{"formula": "YCo3Ni2", "sg": "P6/mmm", "xc": "DFT (PBE)", "net magnetic moment μ [μB per atom]": 0.82}
{"formula": "KInSnS4", "sg": "P21/m", "expt.": "KInSnS4 (trigonal): density 3.4399 g/cm³ (X-ray density)", "xc": "DFT (PBE)", "crystal density [g/cm³]": 3.43, "signed distance to the hull of all other phases (positive above) [meV per atom]": -24, "cohesion energy [eV per atom]": 3.39}